DFT results

With PBEsol + a Boltzmann size-effect model, we obtain for Ta2Si in I4/mcm (Fuchs–Sondheimer p = 0, no grain-boundary scattering, averaged over orientations) (remark: not checked against measurements; its bulk resistivity comes from a calculation that missed its lab check) a 295 K resistivity of a square nanowire, 5 nm × 5 nm cross-section of 73.5 uOhm cm, a 295 K resistivity of a square nanowire, 10 nm × 10 nm cross-section of 55.3 uOhm cm, a 295 K resistivity of a square nanowire, 20 nm × 20 nm cross-section of 46.3 uOhm cm and a 295 K resistivity of a square nanowire, 50 nm × 50 nm cross-section of 41.3 uOhm cm.
Calculations on B19 MoIr in Pmma ((111) surface orientation, [1-10] transport direction, no grain boundaries, purely diffuse surface scattering) with r2SCAN + a Boltzmann size-effect model (remark: not checked against measurements; its bulk resistivity comes from a calculation that missed its lab check; the phonons aren't converged) yield a 295 K resistivity of a square nanowire, 5 nm × 5 nm cross-section of 24.7 uOhm cm, a 295 K resistivity of a square nanowire, 10 nm × 10 nm cross-section of 18.0 uOhm cm and a 295 K resistivity of a square nanowire, 20 nm × 20 nm cross-section of 14.5 uOhm cm.